DFT results

## SiO2 on Si(001) under 1.5% biaxial compression, Si dangling bond (backed by three Si, a centre of the Pb family) near the interface, 0.9 Å into the Si from interface 1
DFT (r2SCAN) results
remark: one site in one model; the same calculation in HSE06 failed its lab check
transition level above valence band of Si (0/-1): 0.46 eV